Simulation summary

According to DFT-PBEsol, CuFeCoSnGe (space group Pmma) has an electronic density of states near the Fermi level (within about 0.4 eV) of 0.723 states/eV per atom, a spin polarization near EF of -16.50 %, a GH of 81.21 GPa, an E_Hill of 207.6 GPa, a highest Γ-point phonon frequency of the simulation cell of 302.9 1/cm and a maximum spin magnetic moment on a single atom of 1.400 μ_B.
According to DFT-PBEsol, a substitutional Sn impurity at the In site (Sn_In) in Pd4In3 (space group R-3) (site fraction 1/12) has an electronic density of states near the Fermi level (within about 0.4 eV) of 0.352 states/eV per atom.
At the r2SCAN+SOC level, a neutral Pt antisite on the Bi site (Pt_Bi) (site 1 of 2) in Sr8PtBi5 (space group I-4) (simulation box of 28 atoms) shows an electronic density of states near the Fermi level (within about 0.4 eV) of 0.344 states/eV per atom.
According to SG4, a substitutional Pd impurity at the Ag site (Pd_Ag) in CsCl-type LaAg (site fraction 1/16) has an electronic density of states near the Fermi level (within about 0.4 eV) of 1.052 states/eV per atom.
At the DFT-r2SCAN level, a neutral missing Hf atom (v_Hf) in HfAuAl (space group P6_3/mmc) (simulation box of 36 atoms) shows an electronic density of states near the Fermi level (within about 0.4 eV) of 0.509 states/eV per atom.
According to DFT (LDA), a neutral missing Ir atom (v_Ir) in Ta2IrAl3 (space group P6_3/mmc) (simulation box of 36 atoms) has an electronic density of states near the Fermi level (within about 0.4 eV) of 0.565 states/eV per atom.
According to DFT-r2SCAN, CaAg4Al8Si (space group P4mm) has an electronic density of states near the Fermi level (within about 0.4 eV) of 0.266 states/eV per atom.
According to DFT-PBEsol, Sn substituting for Ge (6-fold site) in ZrRh6Ge4 (space group P-6m2) (8.33% Sn) has an electronic density of states near the Fermi level (within about 0.4 eV) of 0.480 states/eV per atom.
At the DFT-PBEsol level, neutral O in an interstitial position (O_i) in NbWCN (space group Cm) (simulation box of 24 atoms) shows an electronic density of states near the Fermi level (within about 0.4 eV) of 0.207 states/eV per atom.
At the MN12-L level, a neutral Si interstitial in MgRuSi4 (space group Fmmm) (24-atom cell) (remark: doubtful: the cell, or its vacuum, may be too small for this result) shows an electronic density of states near the Fermi level (within about 0.4 eV) of 0.179 states/eV per atom.
At the r2SCAN+D4 level, silicon carbide (SiC) (space group Cm) shows an electronic density of states near the Fermi level (within about 0.4 eV) of 0.071 states/eV per atom.
At the DFT-PBEsol level, ScNi4Ga (space group Cmmm) shows an electronic density of states near the Fermi level (within about 0.4 eV) of 0.688 states/eV per atom.